First-principles data

1. Ta2Mo2C3 [P-1, no. 2], neutral Ta vacancy (V_Ta), 28-atom host supercell, chemical potentials taken from the elemental phases: r2SCAN+SOC (remark: doubtful: it includes the strain energy of another functional's geometry) formation enthalpy 3.40 eV
2. LuAgTe2 [P-421m, no. 113]: r²SCAN volume per atom 28.7 Å^3/atom
3. CaMnF6 [C2/m, no. 12], (010) slab, d_slab = 5.7 Å: LDA ionisation energy 7.78 eV
4. Nb2Pt3S6Se4 [P3m1, no. 156], neutral Pt-on-S antisite (Pt_S) (site 3 of 6), 45 atoms/cell: M06-SX DOS within ~0.4 eV of E_F 0.205 states/eV per atom
5. V4MoPt5 [P4/mmm]: r2SCAN+SOC DOS within ~0.2 eV of E_F 0.666 states/eV per atom
6. Au13Cu2 [P-1, no. 2], Zn replacing Au (Zn_Au) (site 6 of 7), on 1 of 26 sublattice sites: r²SCAN substitutional energy -0.53 eV
7. rocksalt BaPo, (110) slab, d_slab = 12.5 Å: r2SCAN+D4+SOC ionisation energy 3.41 eV
8. TiMo2S3Se3 [Cm, no. 8], atomically thin sheet, number of layers: 1: HSE06+D3 computed band gap E_g 0.85 eV